Computed values

| crystal | symmetry | method | compression modulus [GPa] |
|---|---|---|---|
| Ca2CsKSb2 | P4mm | PBEsol | 19 |